crystal	symmetry	method	lowest ω_opt(Γ) (< 0 if imaginary) [cm⁻¹]
Cd2CuGaS4	I-4, #82	HSE12s	66.31